r²SCAN gives InCu4Pd5 (Cmmm, no. 65) a calculated band gap of 0.00 eV.
PBEsol, quasi-harmonic to first order gives LaBC5 (Amm2, no. 38) a direction-averaged linear CTE at 300 K from PBEsol of 5.3 ×10⁻⁶ K⁻¹, an average linear thermal expansion coefficient from 300 to 1000 K calculated with PBEsol of 6.5 ×10⁻⁶ K⁻¹ and a PBEsol Grüneisen parameter γ at 300 K of 1.14.